Calculated properties

Task: estimate the r2SCAN+rVV10 with HSE06 band edges result for 3C-Ag(111) deposited on trigonal SrGeTeO$_6$(0001) (remark: this method failed a lab check: a barrier's change between two metals on one substrate).
Answer: n-type barrier height 1.90 eV and p-type barrier height 3.35 eV

Task: estimate the r2SCAN+rVV10 result for an orthorhombic NiSi(111)/cubic SnF$_3$(100) junction (remark: this method failed a lab check: work of separation).
Answer: work of separation 0.689 J m⁻²

Q: What does r2SCAN with HSE06 band edges give for TaN on AlGaAs2(001) (remark: this method failed a lab check: a barrier's change between two contacts on one III–V crystal; this method failed a lab check: a barrier's change between two nitrides or other such compounds on Si or Ge)?
A: The n-type barrier height is 1.24 eV and the p-type barrier height is 0.494 eV.

Task: estimate the r2SCAN+rVV10 with HSE06 band edges result for a BiOCl/MoTe$_2$ van der Waals heterostructure (remark: this method failed a lab check: barrier for holes).
Answer: hole barrier from MoTe$_2$ into BiOCl 3.09 eV